amorphous HfO2 with 6.7 OH per nm², reaction [CH3S]* + HfCl4 → Cl* + [CH3S]HfCl3 at a full inhibitor layer of methanethiol (bound by MeSH + OH* → CH3S* + H2O; 3.3 per nm²), 1.19 nm² cell by rev-vdW-DF2//r2SCAN+rVV10 (remark: not checked against measurements; in the adsorbed product the ligand only bridges to the surface; one patch of a glass that a learned potential made) => reaction energy (from the separated reactants to the adsorbed products) -0.98 eV